Calculated properties

one-shot HSE06 on r2SCAN+rVV10 orbitals and geometries run on Pbcn HfO2 (111) slab in vacuum (5 cation layers), top and bottom surfaces each with 2 O swapped for as many NH per 48 Å², Miller indices of the 4.9 × 5.7 × 5.2 Å cell (remark: not checked against measurements; it may have no barrier to the lower form; sensitive to the arrangement of H; only metastable; the k-mesh can miss a band edge) finished: ionisation energy (face with the higher vacuum level) = 6.36 eV, ionisation energy (face with the lower vacuum level) = 6.02 eV, electron affinity (face with the higher vacuum level) = 1.64 eV, electron affinity (face with the lower vacuum level) = 1.30 eV, computed band gap (counting any surface states) = 4.73 eV
r2SCAN+rVV10 run on unsupported 6-cation-layer (100) slab cleaved from ferroelectric o-ZrO2 (Pca21), bulk P ∥ c, 2×1 cell, adsorbate-free (remark: the same calculation in HSE06 missed its lab check; the k-mesh can miss a band edge) finished: ionisation energy (from the bulk band edge, mean of both faces) = 7.78 eV
r2SCAN+rVV10 run on a free-standing (001) film of 6 cation layers cut from monoclinic (P21/c) Hf0.5Zr0.5O2, Hf and Zr in alternate planes, with 3 H2O taken up on each face per 27 Å² cell (remark: not checked against measurements; some molecules are loosely bound and turn easily; sensitive to the arrangement of H; the k-mesh can miss a band edge) finished: ionisation energy (face with the higher vacuum level) = 5.97 eV, ionisation energy (face with the lower vacuum level) = 5.73 eV, electron affinity (face with the higher vacuum level) = 1.59 eV, electron affinity (face with the lower vacuum level) = 1.35 eV, computed band gap (counting any surface states) = 4.38 eV